Simulation summary

Si0.5Ge0.5(100)-(2×1), with one H on each dimer atom, (tert-butyl)phosphine adsorbed, 1.22 nm² cell; r2SCAN+rVV10 (remark: one random arrangement of the alloy); d_min(P_molecule–H_surface): 2.96 angstrom
W(110) (clean surface), tricarbonyl(cycloheptatriene)molybdenum adsorbed on a full inhibitor layer of butylphosphonic acid (bound by BuPO3H2 → PC4H10O3* + ½ H2; 5.4 per nm²), 1.48 nm² surface unit cell; transition-state theory on rev-vdW-DF2//r2SCAN+rVV10 (remark: not checked against measurements; with estimated vibrations); log10(k_des/s⁻¹) for molecular desorption at 150 °C: 12.7
Ru(cymene)(chd)-dosed a-HfO₂, 6.7 OH/nm², i.e. O-H* + Ru(cymene)(chd) → O-Ru(cymene)(chd·H)*, reaction Ru(cymene)(chd·H)* + H2 → Ru(chd·H)(H2)* + cymene (with the co-reactant's H-H bond parted), 1.19 nm² slab cell, gas phase at 10 Pa; transition-state theory on rev-vdW-DF2//r2SCAN+rVV10 (remark: not checked against measurements; a lower path may exist; a structure isn't fully relaxed; crowded by its periodic images; one patch of a glass that a learned potential made; the saddle may be that of another motion; with estimated vibrations); base-10 logarithm of the unimolecular rate constant from the adsorbed state in s⁻¹ at 250 °C: -0.4
Mo(110) (clean surface), H2 adsorbed on a full inhibitor layer of (diethylamino)trimethylsilane (bound by SiMe3(NEt2) → C4H10N* + SiC3H9*; 1.3 per nm²), 1.54 nm² slab cell, gas phase at 10 Pa; transition-state theory on r2SCAN+rVV10 (remark: this method missed its lab check on layers' densities and losses); log10 of the equilibrium site occupancy (fraction of sites) by the intact molecule at 250 °C, neglecting reactions: -8.4
bare Cu(111), reaction Si(NCO)4 → Si(NCO)3* + NCO* at a full inhibitor layer of aniline (bound by aniline → C6H6N* + ½ H2; 5.4 per nm²), 1.48 nm² cell; r2SCAN+rVV10 (remark: not checked against measurements; a surface atom is drawn up, over an unknown barrier; from a constrained structure, not a true saddle; its electronic state is in doubt); TS energy relative to separated reactants: 3.04 eV; barrier height measured from the adsorbed state: 3.49 eV; ΔE_TS = E_TS(with inhibitor) − E_TS(without inhibitor), best site on each surface: 2.76 eV
4H-SiC(0001) with each outermost Si atom capped by a single OH, (1-ethyl-1,4-cyclohexadiene)(ethylbenzene)ruthenium adsorbed, 0.98 nm² surface unit cell; HSE06-D3(BJ)//r2SCAN+rVV10 (remark: not checked against measurements; crowded by its periodic images; on the hexagonally stacked one of this polytype's two terraces); molecular adsorption energy (negative if bound): -0.93 eV
OH-terminated hexagonal La₂O₃(0001) at a coverage of 10.0 OH nm⁻², reaction O-H* + Hf(NMe2)4 → O-Hf(NMe2)3* + HNMe2 (Hf(NMe2)4 = tetrakis(dimethylamido)hafnium), 1.20 nm² surface unit cell; ωB97M-V//r2SCAN+rVV10 (remark: not checked against measurements; other bonds change too; the slab has a lower form; the surface has many forms, and lower ones may exist); reaction energy with the products still adsorbed, referenced to the separated reactants: -2.36 eV; reaction energy from the separated reactants to the separated products: -2.02 eV; desorption energy of the gaseous by-product: 0.34 eV
amorphous SiO₂ surface bearing 4.1 OH groups per nm², reaction O-[C3H9Si]* + NiCp2 → O-Ni(C5H5)* + [C3H9Si]C5H5 (NiCp2 = bis(cyclopentadienyl)nickel) at a full inhibitor layer of (dimethylamino)trimethylsilane (bound by SiMe3(NMe2) + H* → SiC3H9* + C2H7N; 2.8 per nm²), 1.45 nm² surface unit cell; rev-vdW-DF2//r2SCAN+rVV10 (remark: not checked against measurements; one patch of a glass that a learned potential made; the slab has a lower form); TS energy relative to separated reactants: 2.88 eV; barrier height measured from the adsorbed state: 3.37 eV; reaction energy from the separated reactants to the separated products: 1.77 eV
TiN(111), with a full layer of O in the places of the next N, and H on one O in three, carrying the product of O-H* + Mo(MeCp)(CO)2(NO) → O-Mo(CO)2(NO)* + MeCpH, H2 adsorbed, 0.93 nm² surface unit cell; rev-vdW-DF2//r2SCAN+rVV10 (remark: not checked against measurements); molecular adsorption energy (negative if bound): -0.11 eV
wurtzite CoO(0001) with 5.7 bridging OH per nm² (a model of cobalt's native oxide), bis(acetylacetonato)dicarbonylruthenium adsorbed, 1.40 nm² cell; transition-state theory on HSE06-D3(BJ)//r2SCAN+rVV10 (remark: not checked against measurements; a lower, reacted state exists); Arrhenius activation energy for molecular desorption (250 °C): 0.94 eV; log10(k_des/s⁻¹) for molecular desorption at 150 °C: 7.6; log10(k_des/s⁻¹) for molecular desorption at 250 °C: 9.8; log10(k_des/s⁻¹) for molecular desorption at 350 °C: 11.2; log10(k_des/s⁻¹) for molecular desorption at 450 °C: 12.2
Si(100)(2×1) saturated with one OH/H pair per dimer (all OH on one side of the row), reaction O-[C3H9Si]* + MoCl5 → O-MoCl4* + [C3H9Si]Cl at a full inhibitor layer of (dimethylamino)trimethylsilane (bound by SiMe3(NMe2) + H* → SiC3H9* + C2H7N; 3.4 per nm²), less one molecule per cell,, 1.18 nm² surface unit cell; optB88-vdW//r2SCAN+rVV10 (remark: not checked against measurements; an unconfirmed saddle; its electronic state is in doubt); TS energy relative to separated reactants: 0.78 eV
amorphous Si₃N₄, surface groups: 4.3 NH₂/nm² + 4.3 NH/nm², tetrakis(dimethylamido)hafnium adsorbed on a full inhibitor layer of pinacolborane (bound by HBpin + H* → BC6H12O2* + H2; 1.7 per nm²), 1.16 nm² surface unit cell; transition-state theory on optB88-vdW//r2SCAN+rVV10 (remark: not checked against measurements; one patch of a glass that a learned potential made; the slab has a lower form; with estimated vibrations); Arrhenius activation energy for molecular desorption (250 °C): 1.07 eV; log10(k_des/s⁻¹) for molecular desorption at 150 °C: 6.4; log10(k_des/s⁻¹) for molecular desorption at 250 °C: 8.8; log10(k_des/s⁻¹) for molecular desorption at 350 °C: 10.5
pristine TiC(100), reaction HfCp(NMe2)3 → Hf(NMe2)3* + C5H5* (HfCp(NMe2)3 = (cyclopentadienyl)tris(dimethylamido)hafnium), 1.21 nm² surface unit cell; r2SCAN+rVV10 (remark: not checked against measurements); ΔE, separated reactants → adsorbed products, annealed surface: -1.02 eV
Co(0001) (clean surface), reaction Ru(EtCp)2 → Ru(EtCp)* + EtCp* (Ru(EtCp)2 = bis(ethylcyclopentadienyl)ruthenium) at a full inhibitor layer of trimethoxy(propyl)silane (bound by Si(nPr)(OMe)3 → SiC6H15O3* + ½ H2; 1.4 per nm²), 1.47 nm² surface unit cell; r2SCAN+rVV10 (remark: not checked against measurements; from a constrained structure, not a true saddle); TS energy relative to separated reactants: 0.14 eV; barrier height measured from the adsorbed state: 1.07 eV; ΔE_TS = E_TS(with inhibitor) − E_TS(without inhibitor), best site on each surface: 0.75 eV
Pt(111) (clean surface), reaction [C5H4N]* + MoO2Cl2 → Cl* + [C5H4N]MoO2Cl* at a full inhibitor layer of pyridine (bound by pyridine → C5H4N* + ½ H2; 4.2 per nm²), 1.67 nm² surface unit cell; r2SCAN+rVV10 (remark: not checked against measurements); reaction energy with the products still adsorbed, referenced to the separated reactants: 0.33 eV
Ru(0001) (clean surface), reaction [C6H6N]* + Al(iBu)3 → iBu* + [C6H6N]Al(iBu)2* (Al(iBu)3 = triisobutylaluminium) at a full inhibitor layer of aniline (bound by aniline → C6H6N* + ½ H2; 1.9 per nm²), 1.57 nm² surface unit cell; r2SCAN+rVV10 (remark: not checked against measurements; a higher saddle may lie on the way; an unconfirmed saddle); TS energy relative to separated reactants: -1.40 eV; barrier height measured from the adsorbed state: 0.58 eV
native copper oxide modeled as Cu₂O(100) with 5.6 bridging OH nm⁻², reaction O-H* + Ru(EtCp)(dmpd) → O-Ru(dmpd)* + EtCpH (Ru(EtCp)(dmpd) = (2,4-dimethylpentadienyl)(ethylcyclopentadienyl)ruthenium), 1.43 nm² slab cell, gas phase at 10 Pa; transition-state theory on optB88-vdW//r2SCAN+rVV10 (remark: r2SCAN+rVV10 missed its lab check on sticking probabilities; a higher saddle may lie on the way; crowded by its periodic images); base-10 logarithm of the unimolecular rate constant from the adsorbed state in s⁻¹ at 250 °C: -4.3
bare CoSi2(111), ending in a Si-Co-Si trilayer, reaction Hf(NMe2)4 → Hf(NMe2)3* + NMe2* (Hf(NMe2)4 = tetrakis(dimethylamido)hafnium) at a full inhibitor layer of butanethiol (bound by BuSH → C4H9S* + H*; 3.6 per nm²), less one molecule per cell,, 1.10 nm² cell, gas at 10 Pa; transition-state theory on optB88-vdW//r2SCAN+rVV10 (remark: not checked against measurements; an unconfirmed saddle; with estimated vibrations); base-10 logarithm of the unimolecular rate constant from the adsorbed state in s⁻¹ at 250 °C: -9.9
amorphous Al2O3 with 7.2 OH per nm², reaction O-H* + MoF6 → O-MoF5* + HF at a full inhibitor layer of bis(dimethylamino)dimethylsilane (bound by SiMe2(NMe2)2 + H* → SiC4H12N* + C2H7N; 1.8 per nm²), less one molecule per cell,, 1.11 nm² cell; HSE06-D3(BJ)//r2SCAN+rVV10 (remark: not checked against measurements; one patch of a glass that a learned potential made; the slab has a lower form); ΔE_TS = E_TS(with inhibitor) − E_TS(without inhibitor), best site on each surface: 0.08 eV
model ruthenium native oxide, disordered RuO₂ on Ru(0001), OH density 3.8 per nm², reaction HfCpCl3 → Hf(C5H5)Cl2* + Cl* (HfCpCl3 = trichloro(cyclopentadienyl)hafnium), 1.57 nm² surface unit cell; r2SCAN+rVV10 (remark: an unconfirmed saddle; one patch of a glass that a learned potential made); d_TS(Hf–Cl) of the bond cleaved in the reaction: 2.66 angstrom; lower bound on the saddle-point imaginary frequency: 50 cm-1
bare cubic TaN(100), distorted, Mo(C6H6)2 adsorbed, 1.54 nm² cell; rev-vdW-DF2//r2SCAN+rVV10 (remark: not checked against measurements; a lower, reacted state exists; a structure isn't fully relaxed; its electronic state is in doubt; the ideal slab's distortion is peculiar to this cell); molecular adsorption energy (negative if bound): -0.85 eV
Ge(100)-(2×1), with one H on each dimer atom versus methylated amorphous SiO2 (a model of SiOCH), with 2.8 Si-CH3 and 1.4 OH per nm², initial uptake of bis(ethylcyclopentadienyl)ruthenium with no inhibitor, at 10 Pa precursor; transition-state theory on HSE06-D3(BJ)//r2SCAN+rVV10 (no better than guessing on published processes) (remark: r2SCAN+rVV10 missed its lab check on sticking probabilities; first steps on ideal surfaces, not a film's selectivity; one patch of a glass that a learned potential made; the limits are for a further step that takes 1 s or no time; the slab may have a lower form; this approach missed its lab check on selectivity; uptake on SiOCH may be too high); lower limit on log10 of the uptake rate on H-terminated Ge normalized to that on SiOCH at 150 °C: -0.4; upper bound on log₁₀[r_uptake(H-terminated Ge)/r_uptake(SiOCH)] at T = 150 °C: 2.9
pristine NiAl(110), reaction HfCp(NMe2)3 → Hf(C5H5)(NMe2)2* + NMe2* (HfCp(NMe2)3 = (cyclopentadienyl)tris(dimethylamido)hafnium), 0.92 nm² surface unit cell; RPBE//r2SCAN+rVV10 (remark: not checked against measurements); reaction energy with the products still adsorbed, referenced to the separated reactants: 1.93 eV